Computed values

| Formula | Symmetry | Case | Functional | Result |
|---|---|---|---|---|
| SnO2 | - | (110) film, about 7 Å thick, with Hf for the outermost Sn | HSEsol | theoretical smallest direct gap 3.118 eV |
| trigonal In2GaPAs2 | P3m1 | (11-20) facet, 4.2-Å-thick slab | PBEsol | ionization potential 5.3 eV |